First-principles data

a-InZnO_x (In:Zn = 1:2)
functional: r²SCAN
remark: a learned potential made the glass
mean In-O bond distance: 2.184 Å
mean Zn-O bond distance: 2.006 Å
mean coordination number (CN) of In: 5.49
mean coordination number (CN) of Zn: 4.14
mean coordination number (CN) of O: 3.94

solid In(C5H7O3)3 (C5H7O3 has SMILES COC(=O)C=C(C)[O-]), hypothetical molecular crystal, P1̄, primitive cell containing 2 f.u., structure prototype: the Al analog
functional: rev-vdW-DF2
mean In–O bond distance: 2.158 Å
shortest intermolecular O···H distance: 2.40 Å
shortest intermolecular C···H distance: 2.76 Å
closest intermolecular C···C contact: 3.39 Å
shortest intermolecular In···C distance: 4.37 Å

solid In2(dmae)2(Me)4, molecular crystal, space group Pccn, 4 formula units per primitive cell
functional: rev-vdW-DF2
mean In–O bond distance: 2.228 Å
mean In–C bond distance: 2.179 Å
mean In–N bond distance: 2.570 Å
shortest intermolecular C···H distance: 2.78 Å
closest intermolecular H···H contact: 2.25 Å
closest intermolecular C···C contact: 3.73 Å